First-principles data

Compound  Space group  Case  Functional  Result
2H-tungsten disulphide  #194  K at an interstitial site  r2SCAN+rVV10  shortest K–S bond length, q = +1 2.65 Å
molybdenite (molybdenum(IV) sulfide)  #194  K substitutional on Mo  HSE06  shortest K–S bond length, q = 0 2.60 Å; potassium displacement from the lattice site in the 0 charge state 0.59 Å; shortest K–S bond length, q = -1 2.62 Å; potassium displacement from the lattice site in the -1 charge state 0.40 Å; shortest K–S bond length, q = -2 2.66 Å; potassium displacement from the lattice site in the -2 charge state 0.04 Å